Computed values

We ran r2SCAN on LaScNi$_2$Ge$_2$ (P$\bar{3}$m1) and found that its bulk modulus B is 110 GPa.

When Rb$_2$AcF$_6$ (Immm) is calculated with r2SCAN, the ΔH$_f$ is -3.27 eV atom⁻¹.

When Ba$_2$Pt$_4$InSn (P$\bar{3}$m1) is calculated with r2SCAN, the Drude plasma frequency is 4.78 eV, the root-mean-square Fermi velocity is 7.61 ×10⁵ m/s, the ρλ is 17.5 ×10⁻¹⁶ Ω m², the smallest intraband plasma frequency is 1.09 eV, the maximum plasma frequency is 5.81 eV and the product of bulk resistivity and mean free path (ρ$_{0λ}$) along the optimal axis is 12.0 ×10⁻¹⁶ Ω m².

When Mg(VO)$_2$(PO$_4$)$_2$ (P2$_1$/c) is calculated with r2SCAN+U, the effective mass of electrons is 3.20 m_0.

We ran r2SCAN on BaZn$_2$InSn (P4/nmm) and found that its product of resistivity and electron mean free path along the least favourable axis is 42.9 ×10⁻¹⁶ Ω m².

We ran r2SCAN on Na$_3$CuAs$_3$ (C2/m) and found that its Cu 3d orbital occupancy per atom is 9.7, its Cu 3d-band center vs. E$_F$ (occupied states) is -2.78 eV, its As 4s orbital occupancy per atom is 1.7, its As 4s-band center vs. E$_F$ (occupied states) is -10.85 eV, its As 4p orbital occupancy per atom is 4.0 and its As 4p-band center vs. E$_F$ (occupied states) is -2.89 eV.

When Sc6As2TeS3 (C2/m) is calculated with r2SCAN, the perceptual lightness L* is 60, the a* is -1, the CIE 1976 b* coordinate is 1 and the CIELAB chroma C* is 1.

When NbCrMn (Imma) is calculated with r2SCAN, the Nb 4d orbital occupancy per atom is 4.3, the Nb 4d-band center vs. E$_F$ (occupied states) is -2.28 eV, the Cr 3d orbital occupancy per atom is 5.2, the Cr 3d-band center vs. E$_F$ (occupied states) is -2.15 eV, the Mn 3d orbital occupancy per atom is 5.7 and the Mn 3d-band center vs. E$_F$ (occupied states) is -2.52 eV.

We ran r2SCAN+U on NiSbO$_4$ (I4$_1$md) and found that its fractional change in magnetic moment per fractional change in volume is 1.03 and its bulk modulus of elasticity is 181 GPa.

When Cs$_2$S$_3$ (Cmc2$_1$) is calculated with r2SCAN+rVV10, the effective mass of electrons is 0.67 m_0.

When monoclinic C12H14AgN7O3 (#15) is calculated with HSE06, the calculated smallest direct gap is 3.24 eV and the bandgap calculated with spin–orbit coupling (SOC) is 3.17 eV.

We ran r2SCAN on CmAuAl$_4$Ge$_2$ (R$\bar{3}$m) and found that its Fermi-level density of states is 0.18 per eV per atom.

We ran r2SCAN on Mg$_5$Pt$_6$Sn (Cmmm) and found that its bare Drude plasma energy is 6.31 eV, its lowest principal unscreened plasma frequency is 5.23 eV, its lowest volume plasmon energy E$_p$ is 17.36 eV, its plasmonic figure of merit −ε′/ε″ at 633 nm is 0.42, its solar absorptance at zero transmittance is 33 % and its daylight transmittance of a 10 nm film is 29 %.

We ran r2SCAN on BaPd (Cmcm) and found that its Fermi-level density of states is 0.14 per eV per atom.

When Ag$_2$HgOCl$_2$ (Cmc2$_1$) is calculated with r2SCAN, the d$_{NN}$(Hg–O) is 2.02 angstrom, the d$_{NN}$(Ag–O) is 2.35 angstrom and the d$_{NN}$(Ag–Cl) is 2.47 angstrom.

We ran r2SCAN on Ni$_2$Cu$_2$Zn$_3$ (Cmmm) and found that its interband ε$_2$ at 0.5 eV is 57, its interband ε$_2$ at 0.75 eV is 27, its interband ε$_2$ at 1 eV is 21, its interband ε$_2$ at 1.25 eV is 19, its interband ε$_2$ at 1.5 eV is 20 and its interband ε$_2$ at 2 eV is 15.